Simulation summary

GaAl2AsSb2 (space group Cm) by r²SCAN => hole mass (harmonic mean over directions) 0.181 m_e
ordered Ba0.75Ca0.25Te0.75Se0.25 (space group Amm2, No. 38) by HSE06 => hole mass (harmonic mean over directions) 0.398 m_e, energy of mixing from Ba3CaSe4 and Ba3CaTe4 in the Cmmm structure 22.60 meV/atom
BiI2Br (space group P1, No. 1) by LDA => hole mass (harmonic mean over directions) 0.936 m_e, shear modulus (Hill average) 7.49 GPa, Young's modulus (Hill average) 19.48 GPa, highest zone-centre vibration of the computed cell 158.0 cm⁻¹, Poisson's ratio (Hill average) 0.300
K3Na3Cd3SnPb2S12 (space group C2, No. 5) by PBEsol (remark: doubtful: it relaxed to a cell whose proportions differ from the given one's by over 8%) => hole mass (harmonic mean over directions) 0.867 m_e, median energy of the optical transitions 5.057 eV, energy of mixing from KNaCdSnS4 and KNaCdPbS4 in the I-4 structure 0.142 meV/atom
MgPbBr4 (space group P2/m), sheet, 1 layer by TASK => hole mass (harmonic mean over directions) 0.890 m_e
Mg6Te5Se (space group C2/m, No. 12) by vdW-DF-cx (remark: doubtful) => hole mass (harmonic mean over directions) 0.312 m_e
NaAu3Co4O8 (space group Imm2) by r²SCAN (remark: doubtful) => hole mass (harmonic mean over directions) 3.345 m_e
NaLiTiTeO6 (space group R3) by r²SCAN => hole mass (harmonic mean over directions) 3.701 m_e, energy of mixing from Na2TiTeO6 and Li2TiTeO6 in the R3 structure 4.695 meV/atom
Ge2SbAsF10 (space group P1, No. 1) by LDA => hole mass (harmonic mean over directions) 3.588 m_e
ordered Cu2CdSiTe1.5S2.5 (space group Pm, No. 6) by r²SCAN => hole mass (harmonic mean over directions) 0.478 m_e, energy of mixing from Cu2CdSiS4 and Cu2CdSiTe4 in the Pmn21 structure 56.04 meV/atom
Ge2SnF8 (space group C2/m, No. 12), 2D form, 3 layers thick by r²SCAN+rVV10+SOC => hole mass (harmonic mean over directions) 2.233 m_e
ordered Sc0.25In0.5Al0.25N (space group I-4, No. 82) by r²SCAN+D3(BJ) (remark: doubtful) => hole mass (harmonic mean over directions) 3.761 m_e
Mg3Be3NiO8 (space group C2/m, No. 12) by AK13 => hole mass (harmonic mean over directions) 1.583 m_e
Th2NSbO (space group I-4m2) by PBEsol => hole mass (harmonic mean over directions) 0.279 m_e, shear modulus (Hill average) 49.41 GPa, Young's modulus (Hill average) 128.2 GPa, elastic constant C11 221.1 GPa, elastic constant C12 55.31 GPa
ordered ZrS1.75Se0.25 (space group Cm, No. 8), 2D form, layer count 1 by TASK => hole mass (harmonic mean over directions) 0.295 m_e
GaAlNP (space group Pmc21, No. 26) by OFR2 (remark: doubtful: the gap is so narrow that the bands may be inverted) => hole mass (harmonic mean over directions) 0.492 m_e
ordered AgIn0.5Ga0.5S2 (space group C2/m, No. 12) by PBEsol (remark: doubtful) => hole mass (harmonic mean over directions) 0.629 m_e
cesium hexafluoroiodate(V) (space group R-3, No. 148) by AM05 (remark: doubtful) => hole mass (harmonic mean over directions) 4.375 m_e
HfTeSe4 (space group P2/m, No. 10), 2D form, 2 layers thick by LAK => hole mass (harmonic mean over directions) 0.356 m_e
P2WO8 (space group P-3m1, No. 164) by HSE06 (remark: doubtful) => hole mass (harmonic mean over directions) 5.969 m_e
Cu3AgCd2Si2Te8 (space group C2, No. 5) by PBEsol => hole mass (harmonic mean over directions) 0.117 m_e, energy of mixing from Cu2CdSiTe4 and Ag2CdSiTe4 in the I-42m structure 2.432 meV/atom
MgBeHg6S8 (space group F-43m, No. 216) by MVS => hole mass (harmonic mean over directions) 0.458 m_e
Cs2CoSeSF (space group P3m1) by r²SCAN (remark: doubtful) => hole mass (harmonic mean over directions) 2.890 m_e
MgAlInSnO6 (space group R3, No. 146) by r²SCAN (remark: doubtful) => hole mass (harmonic mean over directions) 1.747 m_e
ordered In0.25Al0.75P0.75Sb0.25 (space group Pm, No. 6) by HSE06 => hole mass (harmonic mean over directions) 0.254 m_e
BaSeS (space group Cmcm, No. 63) by rev-vdW-DF2 => hole mass (harmonic mean over directions) 0.552 m_e
Y3AlInN5 (space group Imm2, No. 44) by LAK => hole mass (harmonic mean over directions) 0.552 m_e
Bi2ScAlO6 (space group R3, No. 146) by LDA (remark: doubtful) => hole mass (harmonic mean over directions) 2.043 m_e
ordered K2.5Rb0.5AuBr2 (space group C2, No. 5) by r²SCAN (remark: doubtful) => hole mass (harmonic mean over directions) 2.714 m_e
CaAgAuGeS2Se2 (space group C2, No. 5) by r²SCAN => hole mass (harmonic mean over directions) 0.482 m_e
ordered CuBSTe0.5Se0.5 (space group C2, No. 5) by SOGGA (remark: doubtful) => hole mass (harmonic mean over directions) 0.406 m_e
Ti2FePtSb2 (space group I-42d) by r²SCAN (remark: doubtful) => hole mass (harmonic mean over directions) 0.657 m_e